crystal & functional & remark & result \\
\hline
sample 4 of the junction between Si0.5Ge0.5 and amorphous Ti0.62(Si,Ge)0.38 with B in place of Ge (atomic layer 1, site 4, first coordination shell: 5 Ti, 1 Ge, 1 Si) & r2SCAN & - & volume added by the dopant -8.67 Å³; energy left once the dopant is taken out 6e-05 eV; volume change left once the dopant is taken out, in size 0.034 Å³ \\
silicon atom hop along the Si⁰–C–O path, with Si³⁺ replaced by carbon, in model D of the Si(110)–SiO2 interface (entry 7, Si–Si length 2.23 Å and Si–O–Si bond angle 127°) & PET-MAD (a learned potential) & - & formation energy relative to the atom in crystalline Si 1.22 eV; energy change in the hop 0.0781 eV \\
interstitial P in the amorphous film of an a-Pt0.50Si0.50/Si contact (site 3, 5 Pt and 3 Si neighbors, sample 3) & r2SCAN & the film changed & volume added by the dopant 11.5 Å³; energy left once the dopant is taken out -0.16 eV; volume change left once the dopant is taken out, in size 1.9 Å³ \\
oxygen adsorbed on a single atomic layer of zinc on ruthenium (0001) subjected to -4.5% strain & PET-MAD (a learned potential) & - & O adsorption energy at 1/4 ML -2.66 eV; O adsorption energy from 1/4 to 1/2 ML -2.07 eV; O adsorption energy from 1/2 to 1 ML 0.278 eV; upright O vibration at 1/4 ML 447 cm⁻¹ \\
Sb_Ge at the a-Ti0.50(Si,Ge)0.50/Si0.5Ge0.5 contact (plane 4, site 5, 3 Ge + 1 Si neighbours, wide sample 6) & r2SCAN (VASP, relaxed) & - & segregation energy from the bulk -0.663 eV; shift of the electron barrier -0.441 eV; volume added by the dopant 7.76 Å³ \\
Se for Si in plane 3 (site 4, with 4 Si as neighbours) at a contact of amorphous Ti0.50Si0.50 on Si, sample 14 & a tunnelling model on HSE06 + spin-orbit coupling & - & log10 of the contact resistivity in Ω cm² -9.38 \\
O2 on Cu(1 ML)/Pt(111) with 3/4 ML O* & PET-MAD (a learned potential) & - & O2 dissociation barrier 0.00 eV; O2 dissociative adsorption energy -1.28 eV \\
Σ3(111) GB of Cu with C_i at site 2 and vacancies V_Cu at the loose site and the tight site (3× cell) & PET-MAD (a learned potential) & - & segregation energy per defect -0.201 eV; boundary energy 1.73 J/m²; excess volume 1.15 Å \\
Na jump along Si(0)-Si(2+)-O in model A of the SiO2/Si(001) interface (entry 10, with Si-Si bond length 2.37 Å and Si-O-Si bond angle 138°) & HSE06 (VASP, on a learned potential's structure) & - & energy change in the hop -1.97 eV; migration barrier 0.346 eV \\
atomic oxygen on the Mo monolayer supported on Ru/W(110) at a strain of -4.5% & PET-MAD (a learned potential) & - & O adsorption energy at 1/4 ML -5.62 eV; O adsorption energy from 1/4 to 1/2 ML -4.65 eV; O adsorption energy from 1/2 to 1 ML -4.08 eV; upright O vibration at 1/4 ML 509 cm⁻¹ \\
oxygen adsorbed on a single atomic layer of nickel on copper (111) subjected to -2% strain & the mean of r2SCAN and BEEF-vdW & may be unconverged & change in work function at 1/4 ML 0.74 eV \\
O-covered Tc–W–Tc(0001) surface under a strain of +7.5% & the mean of r2SCAN and BEEF-vdW & may be unconverged & change in work function at 1/4 ML 0.18 eV \\
As hopping along Si²⁺-O-Sn(for Si⁴⁺) at a Si(110)/SiO2 interface, model A (across 32: Si-O-Si 157°) at +0.7% strain & PET-MAD (a learned potential) & - & formation energy relative to the atom in crystalline Si 5.04 eV; energy change in the hop -2.38 eV \\
O/Be(0001) at -4.5% strain & HSE06 (our DFT code, free layers: 4, k points: 12, layers: 8) & - & O adsorption energy at 1/4 ML -3.60 eV; O adsorption energy from 1/4 to 1/2 ML -2.98 eV; O adsorption energy from 1/2 to 1 ML 0.686 eV; change in work function at 1/4 ML 0.43 eV \\
Sb for Si in plane 4 (site 1, with 4 Si as neighbours) at a contact of amorphous Mo0.33Si0.67 on Si, sample 2 & r2SCAN & - & volume added by the dopant 8.89 Å³; energy left once the dopant is taken out 0.022 eV; volume change left once the dopant is taken out, in size 0.90 Å³ \\
the insertion of SiCl(NH2) into H3Si-I & ωB97M-V (Psi4) & - & binding energy of the complex 13.05 kJ/mol; insertion barrier 55.26 kJ/mol; reaction energy -113.56 kJ/mol \\
C_Si at film site 9 (coordinated by 5 Ti and 1 Si) of the a-Ti0.50(Si,Ge)0.50/Si0.5Ge0.5 contact (sample 12) & PET-MAD (a learned potential, unrelaxed) & - & segregation energy from the bulk -0.582 eV \\
BCl insertion into ClH2Si-Cl & OrbMol (a learned potential, on PBE0 structures) & - & binding energy of the complex 2.14 kJ/mol; insertion barrier 2.72 kJ/mol; reaction energy -223.48 kJ/mol \\
O2 on Rh(111) precovered with 1/2 ML O & the mean of r2SCAN and BEEF-vdW & - & O2 dissociation barrier 0.45 eV; O2 dissociative adsorption energy -1.57 eV; work function before O2 arrives 6.44 eV \\
Ir Σ11(113) GB + 2 H_i (sites 1, 2) + P_Ir (tight site) & r2SCAN (VASP, on a learned potential's structure, mesh ang: 32) & - & segregation energy per defect -0.591 eV; boundary energy -1.72 J/m² \\
Tl jump along the O-Si⁴⁺-O unit around site 20 (Si-O-Si bond angles of 142° and 172°) at the Si(001)-SiO2 interface with roughness & PET-MAD (a learned potential) & - & energy change in the hop 5.04 eV; migration barrier 5.34 eV \\
carbon incorporated in the film on the silicon site surrounded by 6 titanium and 2 silicon atoms (site 1) in sample 11 of silicon contacted with amorphous Ti0.50Si0.50 & a tunnelling model on r2SCAN (VASP, relaxed) & - & log10 of the contact resistivity in Ω cm² -9.21 \\
H diffusion step via Si⁰–Si³⁺–O at the SiO2/Si(111) interface (model E, entry 1, d(Si–Si) = 2.33 Å, ∠Si–O–Si = 114°) at strain ε = -1.5% & PET-MAD (a learned potential) & - & formation energy relative to the atom in crystalline Si -0.441 eV; migration barrier 0.652 eV \\
O-doped Mo Σ17(410) grain boundary (interstitial site 1) & LDA (CP2K, unrelaxed, minimal basis) & - & specific resistance 0.5512 fΩ m² \\
oxygen diffusion along O–Si⁴⁺–O around site 1 in model A of the Si(001)/SiO2 interface (Si–O–Si bond angles of 118° and 132°) & HSE06 (VASP, on relaxed structures, test path: True) & - & energy change in the hop -0.387 eV; migration barrier 0.204 eV \\
(10-14)-plane grain boundary in elemental Ru & LDA (CP2K, unrelaxed, minimal basis) & - & specific resistance 0.4404 fΩ m² \\
oxygen adsorbed on a single atomic layer of ruthenium on iridium (111) & PET-MAD (a learned potential) & - & O adsorption energy at 1/4 ML -3.74 eV; O adsorption energy from 1/4 to 1/2 ML -3.41 eV; O adsorption energy from 1/2 to 1 ML -2.42 eV; upright O vibration at 1/4 ML 519 cm⁻¹ \\
sample 21 of the junction between amorphous Ti0.50(Si,Ge)0.50 and the underlying Si0.5Ge0.5 with one Se atom in an interstice of the film (site 1, coordination shell of 2 Ti, 3 Ge and 2 Si) & r2SCAN (VASP, relaxed) & - & segregation energy from the bulk -2.41 eV; shift of the electron barrier 0.130 eV; volume added by the dopant 8.54 Å³ \\
Cu Σ9(114) GB + S (interstitial, site 1) & r2SCAN & - & segregation energy per defect -0.231 eV; boundary energy 0.596 J/m²; excess volume 0.837 Å; specific resistance 0.4835 fΩ m² \\
atomic oxygen on the W(110) surface following a 30 L O2 exposure at 200 K & the mean of r2SCAN and BEEF-vdW & - & adsorption energy of the last O atoms -3.38 eV; mean O adsorption energy -3.86 eV \\
O/Ag(111) & r2SCAN (our DFT code, four layers) & - & O adsorption energy at 1/4 ML -0.456 eV; O adsorption energy from 1/4 to 1/2 ML 0.537 eV; O adsorption energy from 1/2 to 1 ML 1.61 eV; change in work function at 1/4 ML 1.2 eV; upright O vibration at 1/4 ML 389 cm⁻¹ \\
Ge migrating along the Si⁰–Si³⁺–O path at the Si(001)/SiO2 interface (model A, entry 1, Si–Si distance 2.39 Å, Si–O–Si angle 118°) under +0.6% strain & PET-MAD (a learned potential) & - & energy change in the hop 0.865 eV; migration barrier 0.865 eV \\